Computed values

compound & symmetry & case & functional & remark & result \\
\hline
C54 TiSi2 & Fddd & - & r²SCAN & - & density of states N(E) averaged over approximately E$_{F}$ ± 0.2 eV 0.349 states/eV per atom \\
WSi$_{2}$ (tungsten disilicide) & - & (001)-oriented slab, ca. 8 Å thick, outermost silicon exchanged for arsenic & GGA-PBEsol & - & density of states N(E) averaged over approximately E$_{F}$ ± 0.2 eV 0.725 states/eV per atom \\
AgSe & F-43m & - & GGA-PBE & - & density of states N(E) averaged over approximately E$_{F}$ ± 0.2 eV 0.859 states/eV per atom; average v$_{F}$ 5.207 10⁵ m/s \\
VSnS$_{2}$Se$_{2}$ & #12 & - & PBE+D3(BJ) & - & density of states N(E) averaged over approximately E$_{F}$ ± 0.2 eV 0.559 states/eV per atom; degree of spin polarisation around E$_{F}$ 48.31 %; maximum local spin moment 0.914 μ_B \\
RuNi & - & (101)-oriented slab, film thickness ~8 Å, {111}-oriented with respect to the parent cubic axes, Cu in place of the outermost Ni & LDA (VWN) & - & density of states N(E) averaged over approximately E$_{F}$ ± 0.2 eV 1.317 states/eV per atom \\
rock-salt hafnium carbide & #225 & (001) face, film 11.5 angstroms in thickness & DFT-LDA & - & density of states N(E) averaged over approximately E$_{F}$ ± 0.2 eV 0.151 states/eV per atom \\
Ni2GeSi & P21/m & (001) surface, 17.0 Å film & DFT-LDA & - & density of states N(E) averaged over approximately E$_{F}$ ± 0.2 eV 0.348 states/eV per atom \\
CuSnO$_{2}$ & #99 & free-standing 2D crystal, 2-layer slab & DFT-LDA & doubtful & density of states N(E) averaged over approximately E$_{F}$ ± 0.2 eV 0.439 states/eV per atom \\
alpha-Ti & P63/mmc & (0001) surface, 20.4 Å film & optB88-vdW & - & density of states N(E) averaged over approximately E$_{F}$ ± 0.2 eV 1.258 states/eV per atom \\
rutile VO2 & P42/mnm & - & revPBE & - & density of states N(E) averaged over approximately E$_{F}$ ± 0.2 eV 0.473 states/eV per atom; degree of spin polarisation around E$_{F}$ 98.84 %; maximum local spin moment 1.045 μ_B \\
MnP-type nickel germanide & - & (100) face, film 10.6 angstroms in thickness & DFT-LDA & - & density of states N(E) averaged over approximately E$_{F}$ ± 0.2 eV 0.433 states/eV per atom \\
dhcp La & P63/mmc & (0001) surface, 9.1 Å film & GGA-PBE & - & density of states N(E) averaged over approximately E$_{F}$ ± 0.2 eV 2.078 states/eV per atom \\